Calculated properties

Compound & Space group & Case & Theory & Photon energy at which absorption reaches 1 per μm [eV] \\
\hline
ordered In0.75Ga0.25P & P-43m, cubic & gap: HSE06, wavelength: 589, thickness: 500 & r2SCAN with independent particles and HSE06's gap, where absorption reaches 1 per μm & 1.62 \\